{"compound": "COOH adsorbed on the (100) facet of NiAl with Al as the terminating layer", "method": "RPBE//rev-vdW-DF2", "remark": "the same calculation in rev-vdW-DF2 missed its lab check", "reaction energy to form it from the gases H2O, CH4 and H2 [eV]": 1.08}
{"compound": "CCHCCCHCHCC on Rh(100)", "method": "rev-vdW-DF2", "remark": "this method missed its lab check", "formation energy (reference species: CH4(g), H2(g)) [eV]": 8.16}
{"compound": "atomic C on CHC-precovered Ir(211) (3.7 CHC/nm²)", "system": "1.09 nm² cell", "method": "r2SCAN+rVV10//rev-vdW-DF2", "remark": "the same calculation in rev-vdW-DF2 missed its lab check on clean surfaces; the search may have missed a lower arrangement of the layer", "formation energy (reference species: CH4(g), H2(g)) [eV]": 1.79, "coverage-induced change in adsorption energy from the clean surface (positive if weaker) [eV]": 0.51}
{"compound": "cyclo[CCCCHCH] on O-precovered Ru(10-15) (8.9 O per nm²)", "system": "1.35 nm² cell", "method": "optB88-vdW//rev-vdW-DF2", "remark": "the same calculation in rev-vdW-DF2 missed its lab check on clean surfaces; the layer rearranges into a higher form than its reference, and a lower one may exist; the search may have missed a lower arrangement of the layer", "formation energy (reference species: CH4(g), H2(g)) [eV]": 6.96, "coverage-induced change in adsorption energy from the clean surface (positive if weaker) [eV]": 1.39}